Simulation summary

## F8Ge2Sn, neutral fluorine vacancy defect (site 1 of 3) in a sheet, 33-atom supercell
r²SCAN results
calculated widest gap near the Fermi level: 2.074 eV
calculated gap between filled and empty levels: 1.198 eV

## (001)-oriented Ba2Cu4Zn5 surface [C2/m], 6.2 Å thick film
r²SCAN results
surface energy: 0.76 J/m²

## BrCsO4 [I41/amd]
HSE12s results
calculated smallest direct gap: 6.262 eV

## ordered W0.5Mo0.5S0.75Te1.25 [P3m1]
r2SCAN+rVV10 results
calculated gap between filled and empty levels: 0.000 eV

## CsCl-type InRh
GGA-PBEsol results
lattice constant a: 3.189 Å
lab value: a = 3.2 Å (CsCl type (B2))

## SrPdSb [I41md]
r²SCAN results
energy of formation: -1.02 eV per atom

## (100)-oriented CoIr surface [Pnma], 9.1 Å thick film
r²SCAN results
mean distance to the nearest neighbour: 2.555 Å
distance between the film's outermost nuclei: 7.432 Å
shortest distance between two atoms: 2.517 Å

## Al2GeN4Zn [I-42m], silver substitutional on zinc, sublattice concentration 1/5
LDA results
net spin moment of the cell: 0.985 μB
largest spin moment on one atom: 0.235 μB

## (001)-oriented FeGeHf surface [P4/nmm], 6.2 Å thick film
HSE results
calculated band gap: 0.80 eV

## F4In2Pb, neutral lead-on-indium antisite in a sheet, 28-atom supercell
HSE results
calculated gap between filled and empty levels: 0.000 eV
largest spin moment on one atom: 0.109 μB

## S2SbTe3Y6 [C2/m]
r²SCAN results
density of states within about 0.4 eV of the Fermi level: 0.402 states/eV per atom

## (001)-oriented MgSrZn surface [P4/nmm], 8.0 Å thick film
r²SCAN results
mean distance to the nearest neighbour: 3.042 Å
distance between the film's outermost nuclei: 5.477 Å
shortest distance between two atoms: 2.861 Å